Task: estimate the r2SCAN meta-GGA result for ZnO (P63mc) with In on 1.39% of the Zn sites (5.9×10²⁰ cm⁻³) (periodic array of neutral dopants, at the undoped r2SCAN lattice, no spin-orbit coupling) (remark: the same calculation in HSE06 missed its lab check).
Answer: Burstein–Moss shift ΔEBM (undoped host, rigid bands, same electron concentration) 0.956 eV, optical effective mass for the same electron doping modeled by a rigid Fermi-level shift in the undoped host 0.395 mₑ and bare plasma energy for the same number of electrons in the rigid bands of the undoped host 1.43 eV

Q: What does transition-state theory on rev-vdW-DF2//r²SCAN+rVV10 give for the reaction HfCl4 → HfCl3* + Cl* at a full inhibitor layer of N,N-dimethylaniline (bound by PhNMe2 → C8H10N* + ½ H2; 1.9 per nm²) on bare (0001) face of ruthenium (A = 1.57 nm², P = 10 Pa) (remark: not checked against measurements; from a constrained structure, not a true saddle; the inhibitors move aside, over an unknown barrier; the product can fall back, so it assumes a further step that takes 1 s; the top may be a constrained point on the way into the layer; with estimated vibrations)?
A: The log10 of the net rate per site in s⁻¹ at 150 °C, ignoring competing reactions is -17.1, the log10 of the net rate per site in s⁻¹ at 250 °C, ignoring competing reactions is -16.4 and the log10 of the net rate per site in s⁻¹ at 350 °C, ignoring competing reactions is -15.8.

Task: estimate the HSE06 ΔSCF on r²SCAN geometries result for Y-site Zn (Zn_Y) in cubic yttrium oxide (space group No. 206) (charge -1, on the Y site with 6 O at 2.28 Å, atom: Y with 6 O at 2.23 to 2.34 Å, 3.4 Å from the defect) (remark: such values missed their lab check, which had only other elements).
Answer: Y 3d BE shift referenced to the same crystallographic site in the pristine host -0.38 eV and Y 3d core-level binding energy shift relative to the average over Y sites in the perfect crystal -0.40 eV

Q: What does HSE06 on r²SCAN geometries give for an interstitial Al in porous organosilicate glass (SiCOH) (methyl:Si ratio 2:3) (+1 charge state, average over supercells) (remark: not checked against measurements; the glass is a bond-switching model)?
A: The migration energy barrier to a distance of 10 Å, referenced to the lowest site is 3.77 eV.

Task: estimate the HSE06 on r²SCAN+rVV10 geometries result for Mg-doped polar orthorhombic Hf0.5Zr0.5O2 (Pca2₁) with Mg on 3.12% of cation sites and charge-compensating vacancies on 1.56% of O sites (biaxially strained (+1%) (111) film, single Zr16Hf15MgO63 SQS, coherent polarization reversal, O-crossing path through Pbcm (cation planes traversed)) (remark: not checked against measurements).
Answer: ferroelectric switching energy barrier 176.0 meV per formula unit

Q: What does DFT (PBEsol) give for CaAg (space group No. 63) (remark: not checked against measurements)?
A: The λ is 0.242, the λtr along the a axis is 0.244, the λtr (∥ b) is 0.232, the transport electron-phonon coupling constant λtr along c is 0.224 and the ω_log is 9.49 meV.

Task: estimate the rev-vdW-DF2 result for an ordered monolayer of the phosphonic acid C12H27O3P (R-PO(OH)2 → RPO3* + H2, R = dodecyl) on Ta(110) (clean surface) (coverage 4.35 molecules nm⁻², 1 per surface cell) (remark: not checked against measurements).
Answer: energy change per molecule on reaction of the gas with the uncoated surface (negative if energy is released) -4.72 eV, SAM formation energy per area vs the unfunctionalized surface and gas-phase precursor (favorable when negative) -20.5 eV/nm² and work function Φ of the uncoated substrate 4.98 eV

Task: estimate the transition-state theory on rev-vdW-DF2//r²SCAN+rVV10 result for the reaction Hf(NMe2)4 → C8H23HfN4* + H* (by C-H scission; Hf(NMe2)4 = tetrakis(dimethylamido)hafnium) at a full inhibitor layer of 2,2,6,6-tetramethyl-3,5-heptanedione (enol) (bound by Hthd → C11H19O2* + ½ H2; 1.3 per nm²), less one molecule per cell, on bare (111) face of copper (A = 1.48 nm², P = 10 Pa) (remark: not checked against measurements; with estimated vibrations).
Answer: activation energy of the reaction from the adsorbed state, from the local Arrhenius slope at 250 °C 0.91 eV, log10(k/s⁻¹) from the adsorbed state at 250 °C 4.3, lg(k_rev/s⁻¹), T = 250 °C 8.5 and log10 of the reactive sticking coefficient at 250 °C -5.1

Task: estimate the PBEsol on HSE06 geometries result for a substitutional Pt impurity complexed with a substitutional C impurity (Pt_Si–C_Si) in silicon (charge -1, spin 1/2, about Cs symmetry, nucleus: Si with 4 Si at 2.35 to 2.39 Å, 5.44 Å from the atom with the most spin).
Answer: Voronoi atomic spin population ρ 0.015 electrons

Task: estimate the PBEsol on r²SCAN geometries result for N-site Ru (Ru_N) in Ti2AlN (space group No. 194) (remark: not checked against measurements).
Answer: E_sol(Ru) vs. bulk Ru and N2 8.17 eV

Q: What does r²SCAN+rVV10 give for a short-circuited Pt(001)/PbTiO3(001)/Pt(001) capacitor with a tetragonal P4mm film (17 cation planes thick, ending in TiO2, fcc Pt strained to fit the film, abrupt single-domain model, with Nb in place of all the outermost cations at its top interface, polarized toward the top interface) (remark: not checked against measurements)?
A: The change in conduction band offset at the top electrode relative to the stoichiometric interface is 0.44 eV.

Task: estimate the PBE0-D3(BJ)//ωB97X-D3(BJ) result for the gas-phase dissociative ionization e⁻ + SeOBr → SeBr + O⁺ + 2 e⁻ (remark: not checked against measurements).
Answer: thermochemical threshold Eth(0 K) 17.68 eV

Q: What does RPBE//rev-vdW-DF2 give for the reaction HCl* → Cl* + H* on Si-terminated tetragonal MoSi2(112) precovered with 4.8 Si per nm² (simulation cell of 1.24 nm² in the surface plane) (remark: an adsorbed state may be short-lived)?
A: The reverse reaction barrier with respect to separately adsorbed products is 1.69 eV.

Task: estimate the transition-state theory on RPBE//r²SCAN+rVV10 result for the etch step (*O)SiF3 + HCl(g) + H2O(g) → *OH + H2O(g) + SiClF3(g) (HCl breaking the last Si-O back bond, with H2O as the proton's relay; once the site has reacted with 1 HF) on α-quartz SiO2(0001) with 9.7 geminal silanols per nm² (1.44 nm² cell) (remark: r2SCAN+rVV10 missed its lab check on barriers; a proton is already shared or passed in the adsorbed state; the products lie above the transition state).
Answer: log10 of the forward rate constant (s⁻¹) at 25 °C, starting from the adsorbed reactant -22.2 and log10 of the forward rate constant (s⁻¹) at 250 °C, starting from the adsorbed reactant -7.9

Task: estimate the r²SCAN with half a core hole result for an O atom (neighbours Zn at 2.00 Å (which has 3 O), In at 2.09 Å (5 O), Zn at 2.17 Å (5 O), Zn at 2.19 Å (4 O); 2.9 Å from the defect) at an O vacancy (charge 0; the missing O was bonded to 2 In and 2 Zn; nearest metals In at 1.6 Å, Zn at 1.8 Å, Zn at 2.1 Å, In at 2.3 Å and Ga at 3.7 Å) in a-In–Ga–Zn–O with cation ratio In:Ga:Zn = 5:1:6 (1 eV broadening, energies calibrated against the measured ZnO peak) (remark: such values missed their lab check; a learned potential made the glass).
Answer: O K-edge onset energy (σ = 0.25 Mb) 530.58 eV, O K-edge XAS centroid (528–548 eV) 538.22 eV, location of the 1st of 4 maxima in the O K-edge absorption cross-section 532.0 eV, energy of the 2nd of 4 maxima in the oxygen K-edge X-ray absorption spectrum 536.3 eV, O K-edge absorption peak energy (3rd of 4 peaks) 539.1 eV and energy of the 4th of 4 peaks in the oxygen K-edge X-ray absorption spectrum 546.0 eV

Q: What does r²SCAN+rVV10 give for MoCl5 adsorbed on a full inhibitor layer of butanethiol (bound by BuSH → C4H9S* + ½ H2; 5.9 per nm²), less one molecule per cell, on bare (110) face of molybdenum (lateral cell area: 1.54 nm²) (remark: not checked against measurements; it binds more strongly between the inhibitors; the adsorbed precursor is ionized, so this holds only at about one per cell)?
A: The energy of molecular adsorption, with negative values meaning bound is -2.23 eV.

Q: What does RPBE give for H at the asymmetric 31° grain boundary (-5 -3 4)/(-3 2 1) in θ-CuAl2 (lowest arrangement found, 3.63 solute atoms per nm²) (remark: not checked against measurements)?
A: The avg. per-solute segregation energy (ref. ground-state site in bulk CuAl2, negative = attractive) is -0.12 eV.

Task: estimate the HSE06 at r²SCAN's lattice result for the H interstitial complexed with C on the Si site (H_i–C_Si) in 4H-silicon carbide (space group No. 186) (4H polytype, charge -1, Cs symmetry, local vibrational mode: the 2nd highest of 3, a bend or wag of H across its bond to C).
Answer: harmonic wavenumber ν̃ 1374 cm-1

Q: What does PBEsol on HSE06 geometries give for N on O's site next to Sn on Ga's site in InGaZnO4 (space group P2/m) (Ga and Zn ordered in rows, charge +1, spin 1/2, on the O site with 2 Ga and 2 Zn at a mean 2.03 Å, about C1 symmetry, nucleus: Zn with 3 O at 1.95 to 1.99 Å and 1 N at 1.98 Å, 1.98 Å from the atom with the most spin)?
A: The ⁶⁷Zn quadrupolar coupling constant CQ is 9.68 MHz and the Voronoi atomic spin population ρ is 0.015 electrons.

Q: What does PBE0-D3(BJ) give for the gas-phase reaction Sn(dmap)2 → Sn(dmap) + dmap (dmap: 1-dimethylamino-2-propoxo) (remark: not checked against measurements)?
A: The bond dissociation energy at 298 K (as an enthalpy) is 365.5 kJ/mol and the reaction entropy ΔSr (298 K, 1 bar) is 230 J/(mol K).

Task: estimate the r²SCAN with HSE06 band edges result for Ge-site W (W_Ge) in quartz-type germanium dioxide (remark: a further charge may be stable).
Answer: q_max (stable charge states) 2 e and lowest stable charge state q 0.00 e

Task: estimate the HSE06 hybrid DFT result for an oxygen–gallium divacancy (Vac_O–Vac_Ga) in β-gallium oxide (space group No. 12) (charge 0, spin 1/2, on the Ga site with 4 O at a mean 1.84 Å and the O site with 3 Ga at a mean 1.91 Å, about Cs symmetry, nucleus: Ga with 6 O at 1.96 to 2.03 Å, part of the defect, 3.67 Å from the atom with the most spin).
Answer: ⁶⁹Ga quadrupolar coupling constant CQ 18.7 MHz, η 0.47 and Voronoi atomic spin population ρ 0.000 electrons

Q: What does RPBE//rev-vdW-DF2 give for Al(CH3)3 adsorbed on Al/Sc-terminated Al3Sc(111) precovered with 8.6 Cl per nm² (1.16 nm² cell) (remark: the same calculation in rev-vdW-DF2 missed its lab check on clean surfaces)?
A: The adsorption energy E_ads (negative = bound) is 0.47 eV.

Q: What does HSE06 hybrid DFT give for a Hf vacancy defect (Vac_Hf) in baddeleyite-type hafnium oxide (charge -1, spin 1/2, about C1 symmetry, nucleus: Hf with 7 O at 2.05 to 2.24 Å, 5.77 Å from the atom with the most spin) (remark: the state is in doubt; the isotropic part lacks core polarization)?
A: The isotropic hyperfine coupling constant of ¹⁷⁷Hf is 1.07 MHz and the axial part (A∥ − A_iso)/2 of the ¹⁷⁷Hf hyperfine tensor is 0.09 MHz.